- Fe2Si5 (P4/mmm): PBE+D2 DOS within ~0.4 eV of EF 0.387 states/eV per atom
- SnPb2Ba3O9 (No. 65), at a pressure of 10 GPa: MS2 (remark: doubtful) DOS within ~0.4 eV of EF 0.026 states/eV per atom